compound	symmetry	case	theory	net spin moment [μB per atom]
monoclinic copper ruthenium bromide CuRuBr6	C2/m	-	mBEEF	0.25
rhombohedral magnesium manganese indium sulfide MgMnIn4S8	R3m	-	HSE06	0.36
Co2NiCu	I-4m2	(100) surface, 7.0 Å film	HSE12s	1.25
WRh2Cu intermetallic	-	film with its surfaces parallel to the (100) planes, t_film ≈ 8 Å, surface ∥ parent {110}_tet, Co replacing the outermost Cu	PBEsol	0.18
tetragonal calcium cobalt arsenide CaCo2As2	I4/mmm	(101) face, 11.0 Å thick	vdW-DF-cx	0.04
double perovskite Ca2FeReO6	-	(010) face, 5.5 Å thick	LDA	0.30
rhombohedral lithium magnesium cobalt fluoride Li2MgCoF6	R3	-	r2SCAN+rVV10	0.30
trigonal strontium ruthenium iron oxide SrRuFeO6	P312	-	r2SCAN+rVV10	0.67